Computed values

rhombohedral In2GaAl2As5 (R3m, rhombohedral), (11-20) surface, 4.1 Å thin film by PET-OMat-S (machine-learned potential) -> surface energy σ 0.4 J/m^2